Computed values

rev-vdW-DF2//r2SCAN+rVV10 gives tris(acetylacetonato)ruthenium adsorbed on a full inhibitor layer of (dimethylamino)trimethylsilane (bound by SiMe3(NMe2) + H* → SiC3H9* + C2H7N; 2.8 per nm²) on amorphous SiO2 with 4.1 OH per nm² (1.45 nm² cell) (remark: not checked against measurements; crowded by its periodic images; one patch of a glass that a learned potential made; the slab has a lower form) an energy of molecular adsorption, with negative values meaning bound of -0.79 eV.